formula & case & method & remark & result \\
\hline
bilayer of BiTeBr (Te-Bi-Br from the bottom) on BiTeBr (Br-Bi-Te from the bottom) in AcB AcB stacking & anion positions in capital letters, lowest atomic plane first & r2SCAN+rVV10 & not checked against measurements & total energy minus that of the AcB CbA stacking -11.51 meV per unit cell; interlayer distance between facing atomic planes 3.232 Å; interlayer C-mode frequency (rigid-layer approximation) 13.7 cm-1; LB mode frequency (rigid-layer approximation) 21.0 cm-1 \\
a bilayer of SnSSe (S-Sn-Se from the bottom) on SnSSe (Se-Sn-S from the bottom) with its upper layer shifted 1/6 of the cell's long diagonal from AcB BaC stacking & sites lettered from the bottom, anions in capitals, AcB CbA is at 1/3 & r2SCAN+rVV10 & not checked against measurements & total energy minus that of the AcB CbA stacking 45.02 meV per unit cell; interlayer distance between facing atomic planes 3.491 Å \\
bilayer of HfSSe (S-Hf-Se from the bottom) on HfSSe (Se-Hf-S from the bottom) in AcB BaC stacking & anion positions in capital letters, lowest atomic plane first & DFT-LDA & not checked against measurements & total energy minus that of the AcB CbA stacking 31.19 meV per unit cell; interlayer distance between facing atomic planes 3.372 Å \\